Crystal & Symmetry & System & Functional & Remark & Magnetic moment [μB/atom] \\
\hline
Cu4MnTeSe3 & Cm & - & HSE06 & - & 0.35 \\
RuRhCoAl & P3m1 & (11-20) surface, 5.4 Å film & r²SCAN & - & 0.91 \\
Cr₂O₃ & Immm & - & LDA+U & not the ground state & 1.20 \\
RbNiInCl6 & P312 & (11-20) surface, 12.7 Å film & HSE06 & - & 0.22 \\
Ti₂Cu₃Ga & P2/m & - & vdW-DF-C09 & - & 0.24 \\
LaCr₂Ge₂C & P4/mmm & - & mBEEF & doubtful & 0.51 \\
Hf₂CrN₃ & Immm & (010) facet, 8.9 Å thick & HSE12s & - & 0.42 \\
SrCo₂Ga₂ & I4/mmm & (100) facet, 4.1 Å thick & r²SCAN & - & 0.65 \\
CaMnNiP₂ & I-4m2 & (100) facet, 3.8 Å thick & HSE06 & - & 0.82 \\
Mn₂FeGe & F-43m & (110) facet, 8.0 Å thick & HISS & - & 2.50 \\
Fe2CoPt & I-4m2 & (100) surface, 7.2 Å film & HSE06 & doubtful: the cells may be in different spin or electronic states, so their differences needn't come from the stated change & 2.20 \\
VInF₃ & C2/m & (110) facet, 11.1 Å thick & r²SCAN & - & 0.51 \\
V₄Ru₃Co & P4/mmm & (110) facet, 6.3 Å thick & r²SCAN & doubtful & 0.30 \\
LiMnZrS₄ & Imma & - & PBEsol & - & 0.54 \\
AuCrTe₂ & R-3m & (11-20) facet, 7.9 Å thick & r2SCAN+rVV10 & - & 0.75 \\
In₂MnZr₂S₆ & C2/m & (010) facet, 10.9 Å thick & AM05 & not the ground state & 0.45 \\
FeCo₃Ni₈ & P-31m & (10-10) facet, 11.0 Å thick & r²SCAN & - & 1.21 \\
ErSnGe & Cmcm & - & r²SCAN & - & 0.98 \\
Mg₂Sc₂MnS₆ & C2/m & - & PBEsol & - & 0.45 \\
GdCoPbSi2 & Fmm2 & - & PBEsol & - & 1.37 \\
Co₂BiO₆ & P-31m & - & HSE06 & - & 0.11 \\
Mo₃MnAl₂C₂ & P3m1 & (11-20) facet, 4.4 Å thick & HSE06 & - & 0.42 \\
Zr₂FeSi₂ & C2/m & (010) facet, 5.8 Å thick & PBEsol & - & 0.21 \\
Ca₂FeN₂ & C2/m & (001) facet, 22.5 Å thick & PBEsol & not the ground state & 0.39 \\